LDA run on tetragonal Sc2Au2CuAg [I4/mmm] finished: formation energy = -0.60 eV per atom